Calculated properties

compound & case & theory & remark & result \\
\hline
clean amorphous Al2O3 surface & surface O atom (bonded to H and 2 Al; level with the adsorbate-free surface's top heavy atom) beside reacted H2S (split into SH (on Al) and H (on O)), coverage 0.90 per nm² & r2SCAN ΔSCF on r2SCAN+rVV10 geometries & its lab check passed, but had no case like this; one small patch, and a learned potential made the glass; other products may be lower & oxygen 1s ionisation energy referred to the adsorbate-free surface's vacuum level after calibration against a single measured line 538.90 eV; O 1s binding energy shift relative to the substrate peak 2.03 eV; O 1s core-level shift excluding final-state screening, relative to the same line of the substrate 1.20 eV; relaxation contribution to the O 1s chemical shift with respect to the substrate peak 0.83 eV \\
bare AlN (10-10) substrate & O atom (in OH; bonded to H, and to Al of the surface) of reacted H2O (split into OH (on Al) and H (on N)), coverage 1.08 per nm² & PBEsol ΔSCF on r2SCAN+rVV10 geometries & its lab check passed, but had no case like this; other products may be lower & oxygen 1s ionisation energy referred to the adsorbate-free surface's vacuum level after calibration against a single measured line 535.69 eV \\